DFT results

Within HSE06 on r²SCAN+rVV10 geometries, an isolated slab with 6 metal-atom layers built from bulk ferroelectric Pca21 HfO2 in the (001) orientation (biaxially strained by -3%, positive and negative faces capped with OH⁻ and H⁺ respectively, 1 of each per 25 Å² cell, polar axis [001]) (remark: not checked against measurements; rough, as the bare film leaves this phase) is found to have an energy change from the bare film (per pair of charges put on the faces, taking up H2O, negative if favorable) of -0.454 eV.

Within rev-vdW-DF2, the reaction PH* → H* + P* on Ni-terminated δ-Ni2Si(100) (axes b < a < c) is found to have a P-H distance in the transition state (breaking bond) of 1.93 Å, a magnitude of the transition state's imaginary frequency (rigid slab) of 329 cm-1, a net Bader charge on the adsorbate in the transition state of -0.40 e and a zero-point correction to the forward barrier of -0.08 eV.